{"formula": "B2 VRu", "case": "Zr_V center, site fraction 1/16", "xc": "DFT-PBEsol", "energy of substitution [eV]": -0.2}
{"formula": "Ca6TaO8", "sg": "No. 139", "case": "F_O center (6-fold site), site fraction 1/16", "xc": "hybrid DFT (HSE06)", "energy of substitution [eV]": 1.8}
{"formula": "Sr2MnGe2OS6", "sg": "No. 113", "case": "P_O center, site fraction 1/4", "xc": "DFT (r2SCAN)", "remark": "not the ground state; doubtful", "energy of substitution [eV]": 5.0}
{"formula": "tetragonal strontium hafnate", "case": "Au_Hf center, site fraction 1/8", "xc": "DFT (r2SCAN)", "remark": "doubtful", "energy of substitution [eV]": 12.4}
{"formula": "MgCd5Te6", "sg": "No. 3", "case": "Bi_Cd center (site 3 of 3), site fraction 1/10", "xc": "DFT (r2SCAN)", "remark": "doubtful", "energy of substitution [eV]": 2.2}
{"formula": "ordered Cd0.2Hg0.8Te", "sg": "No. 8", "case": "In_Hg center (site 2 of 2), site fraction 1/12", "xc": "GAM", "remark": "doubtful: it includes the strain energy of another functional's geometry", "energy of substitution [eV]": -0.3}
{"formula": "LuSBr", "sg": "No. 59", "case": "I_S center, site fraction 1/8", "xc": "DFT (LDA)", "remark": "doubtful: it includes the strain energy of another functional's geometry", "energy of substitution [eV]": 2.0}
{"formula": "Th3As4", "sg": "No. 220", "case": "Y_Th center, site fraction 1/12", "xc": "DFT (r2SCAN)", "energy of substitution [eV]": 0.6}
{"formula": "ordered GeS0.25Se0.75", "sg": "No. 4", "case": "Ag_Ge center (site 4 of 4), site fraction 1/16", "xc": "r²SCAN+rVV10", "energy of substitution [eV]": 0.8}
{"formula": "wurtzite-derived Mg2PN3", "case": "Ir_Mg center, site fraction 1/12", "xc": "SevenNet-0+D3(BJ) (machine-learned potential)", "energy of substitution [eV]": 5.0}
{"formula": "VCo3", "sg": "Pm-3m", "case": "Al substituting for V, 1 in 8", "xc": "DFT-PBEsol", "energy of substitution [eV]": 0.0}
{"formula": "SnSi3CGe3", "sg": "No. 25", "case": "B_C center, site fraction 1/4", "xc": "DFT (r2SCAN)", "energy of substitution [eV]": -1.1}
{"formula": "Sn5Ge7", "sg": "No. 3", "case": "Si_Ge center (site 4 of 4), site fraction 1/14", "xc": "hybrid DFT (HSE06)", "remark": "doubtful: it includes the strain energy of another functional's geometry", "energy of substitution [eV]": 0.2}
{"formula": "Cd4SiSe6", "sg": "No. 9", "case": "In_Si center, site fraction 1/4", "xc": "DFT (LDA)", "remark": "doubtful: it includes the strain energy of another functional's geometry", "energy of substitution [eV]": 1.6}
{"formula": "Si8C7Ge", "sg": "No. 25", "case": "B_C center (site 2 of 5), site fraction 1/14", "xc": "DFT-PBEsol", "energy of substitution [eV]": 0.3}
{"formula": "Mn3Co4Pt", "sg": "No. 115", "case": "Ru_Co center (site 2 of 3), site fraction 1/16", "xc": "DFT-PBEsol", "remark": "doubtful", "energy of substitution [eV]": 0.0}
{"formula": "MgTi5Ni6", "sg": "No. 12", "case": "Sc_Ti center (site 2 of 3), site fraction 1/10", "xc": "rVV10", "remark": "doubtful: it includes the strain energy of another functional's geometry", "energy of substitution [eV]": -0.2}
{"formula": "TaWMo2Se8", "sg": "No. 44", "case": "Sc_Mo center, site fraction 1/4", "xc": "rVV10", "energy of substitution [eV]": -0.3}
{"formula": "rock-salt ZrC", "sg": "Fm-3m", "case": "Nb substituting for Zr, 1 in 16", "xc": "DFT-PBEsol", "energy of substitution [eV]": 0.4}
{"formula": "SrN6", "sg": "No. 70", "case": "S_N center (3-fold site), site fraction 1/36", "xc": "MACE-MPA-0 (machine-learned potential)", "remark": "doubtful: this method may have relaxed the cell to another structure than the given one", "energy of substitution [eV]": 1.3}
{"formula": "Sr2MgIn3Al4", "sg": "P-4m2", "case": "Ga substituting for Al (site 1 of 3), 1 in 16", "xc": "PET-OMat-S (machine-learned potential)", "energy of substitution [eV]": -0.2}
{"formula": "W3MoSSe7", "sg": "No. 6", "case": "Bi_Se center (site 6 of 7), site fraction 1/14", "xc": "PET-OMat-S (machine-learned potential)", "remark": "doubtful: it includes the strain energy of another functional's geometry", "energy of substitution [eV]": 1.7}
{"formula": "Mg3IrCu2", "sg": "No. 164", "case": "Fe_Cu center (site 3 of 3), site fraction 1/12", "xc": "DFT (r2SCAN)", "energy of substitution [eV]": 0.9}
{"formula": "TiRhCuAl", "sg": "F-43m", "case": "Ga substituting for Al, 1 in 8", "xc": "hybrid DFT (HSE06)", "remark": "doubtful: it includes the strain energy of another functional's geometry", "energy of substitution [eV]": 0.4}
{"formula": "BaPd6Sb4", "sg": "P-6m2", "case": "As substituting for Sb (9-fold site), 1 in 12", "xc": "hybrid DFT (HSE06)", "energy of substitution [eV]": 0.5}
{"formula": "half-Heusler TiPtGe", "sg": "F-43m", "case": "Cr substituting for Ge, 1 in 8", "xc": "DFT (r2SCAN)", "energy of substitution [eV]": 3.1}
{"formula": "IrGe4", "sg": "P3121", "case": "Sn substituting for Ge (site 2 of 3), 1 in 24", "xc": "MS0", "remark": "doubtful: it includes the strain energy of another functional's geometry", "energy of substitution [eV]": 0.2}
{"formula": "6R-tantalum(IV) sulfide", "case": "Bi_S center (site 4 of 4), site fraction 1/16", "xc": "SevenNet-0 (machine-learned potential)", "remark": "doubtful: it includes the strain energy of another functional's geometry", "energy of substitution [eV]": 1.5}
{"formula": "Cd4OF6", "sg": "No. 137", "case": "S_F center (site 1 of 2), site fraction 1/24", "xc": "DFT-PBEsol", "energy of substitution [eV]": 4.9}
{"formula": "H2InAsO5", "sg": "P-1", "case": "Pb substituting for In, 1 in 4", "xc": "DFT (r2SCAN)", "energy of substitution [eV]": 2.9}
{"formula": "Sc2S", "sg": "No. 186", "case": "Cl_S center, site fraction 1/8", "xc": "PET-MAD-S 1.6 (machine-learned potential)", "energy of substitution [eV]": 1.3}
{"formula": "PtPdSn4", "sg": "No. 123", "case": "Ag_Pt center, site fraction 1/4", "xc": "DFT-PBEsol", "energy of substitution [eV]": 1.5}